Simulation summary

Compound  System  Functional  Remark  Result
amorphous In-Ga-Zn oxide (In:Ga:Zn = 3:1:2)  Zn atom (neighbours O at 1.94, 2.01, 2.02 and 2.15 Å; nearest metal In at 3.02 Å; 2.1 Å from the defect) at an O vacancy (charge +1; the missing O was bonded to 1 In, 2 Ga and 1 Zn; nearest metals In at 1.8 Å, Ga at 2.1 Å, Zn at 2.1 Å, Ga at 2.2 Å and In at 3.8 Å)  HSE06 on r2SCAN geometries  a learned potential made the glass; it may ionize in a larger cell; this form is never the stable one in HSE06  Ns↑ − Ns↓ in the atom's PAW sphere 0.004 electrons; α minus β p-electron population in the atom's PAW sphere 0.002 electrons; d spin density integrated over the atom's PAW sphere 0.003 electrons
low-density non-crystalline InGaZnO₄ (mass density 4.75 g/cm³)  O atom (neighbours Zn at 1.89 Å (which has 3 O), Zn at 1.96 Å (4 O), In at 2.08 Å (3 O); 4.04 Å from the defect) at an O vacancy (charge +1; the missing O was bonded to 2 In and 1 Zn; nearest metals In at 2.1 Å, Zn at 2.5 Å, In at 2.5 Å, Ga at 3.1 Å and Ga at 3.6 Å)  r²SCAN  a learned potential made the glass; this form is never the stable one in HSE06  Ns↑ − Ns↓ in the atom's PAW sphere 0.006 electrons; α minus β p-electron population in the atom's PAW sphere 0.058 electrons
a-GaZnO (Ga:Zn = 1:1)  Ga atom (neighbours O at 1.84, 1.84, 1.85 and 1.91 Å; nearest metal Ga at 3.12 Å; 4.7 Å from the defect) at an O vacancy (charge +1; the missing O was bonded to 2 Ga and 1 Zn; nearest metals Ga at 1.6 Å, Zn at 2.6 Å, Ga at 2.7 Å, Ga at 3.1 Å and Zn at 3.2 Å)  LAK on r2SCAN geometries  a learned potential made the glass; this form is never the stable one in HSE06  Ns↑ − Ns↓ in the atom's PAW sphere 0.001 electrons; α minus β p-electron population in the atom's PAW sphere 0.001 electrons; d spin density integrated over the atom's PAW sphere 0.001 electrons
amorphous 1:3:2 indium-gallium-zinc oxide  Ga atom (neighbours O at 1.85, 1.88, 1.90, 2.00 and 2.25 Å; nearest metal Zn at 2.88 Å; 3.88 Å from the defect) at an O vacancy (charge +1; the missing O was bonded to 3 Ga; nearest metals Ga at 1.7 Å, Ga at 1.9 Å, Ga at 2.2 Å, Ga at 3.4 Å and Ga at 3.5 Å)  LAK on r2SCAN geometries  a learned potential made the glass; this form is never the stable one in HSE06  Ns↑ − Ns↓ in the atom's PAW sphere 0.001 electrons; α minus β p-electron population in the atom's PAW sphere 0.001 electrons; d spin density integrated over the atom's PAW sphere 0.000 electrons
amorphous 1:1:4 indium-gallium-zinc oxide  Zn atom (neighbours O at 1.92, 2.04, 2.08 and 2.11 Å; nearest metal Zn at 2.76 Å; 1.85 Å from the defect) at an O vacancy (charge +1; the missing O was bonded to 4 Zn; nearest metals Zn at 1.8 Å, Zn at 1.9 Å, Zn at 2.0 Å, Zn at 3.0 Å and Zn at 3.3 Å)  LAK on r2SCAN geometries  a learned potential made the glass; it may ionize in a larger cell; this form is never the stable one in HSE06  Ns↑ − Ns↓ in the atom's PAW sphere 0.004 electrons; α minus β p-electron population in the atom's PAW sphere 0.007 electrons; d spin density integrated over the atom's PAW sphere 0.012 electrons
amorphous In-Ga-Zn oxide (In:Ga:Zn = 1:3:6)  Zn atom (neighbours O at 1.95, 1.97, 1.99 and 2.05 Å; nearest metal Zn at 3.03 Å; 4.53 Å from the defect) at an O vacancy (charge +1; the missing O was bonded to 2 Ga and 2 Zn; nearest metals Ga at 1.8 Å, Zn at 1.9 Å, Ga at 2.4 Å, Zn at 2.4 Å and Ga at 3.5 Å)  r²SCAN  a learned potential made the glass; this form is never the stable one in HSE06  Ns↑ − Ns↓ in the atom's PAW sphere 0.002 electrons; α minus β p-electron population in the atom's PAW sphere 0.001 electrons; d spin density integrated over the atom's PAW sphere 0.002 electrons
amorphous In-Ga-Zn oxide (In:Ga:Zn = 2:1:3)  Zn atom (neighbours O at 1.99, 2.00, 2.07, 2.12 and 2.16 Å; nearest metal Zn at 3.03 Å; 4.48 Å from the defect) at interstitial H (charge 0; as H on metal; nearest metals Zn at 1.7 Å, Zn at 1.7 Å, Zn at 2.6 Å, Zn at 2.8 Å and Zn at 3.1 Å)  r²SCAN  a learned potential made the glass; this form is never the stable one in HSE06  Ns↑ − Ns↓ in the atom's PAW sphere -0.004 electrons; α minus β p-electron population in the atom's PAW sphere -0.002 electrons; d spin density integrated over the atom's PAW sphere 0.025 electrons
amorphous In-Ga-Zn oxide (In:Ga:Zn = 1:1:2)  O atom (neighbours In at 2.06 Å (which has 5 O), In at 2.10 Å (4 O), In at 2.13 Å (6 O); 3.39 Å from the defect) at an O vacancy (charge +1; the missing O was bonded to 3 In and 1 Zn; nearest metals Zn at 1.9 Å, In at 2.1 Å, In at 2.4 Å, In at 2.7 Å and Zn at 3.6 Å)  LAK on r2SCAN geometries  a learned potential made the glass; it may ionize in a larger cell; this form is never the stable one in HSE06  Ns↑ − Ns↓ in the atom's PAW sphere 0.006 electrons; α minus β p-electron population in the atom's PAW sphere 0.056 electrons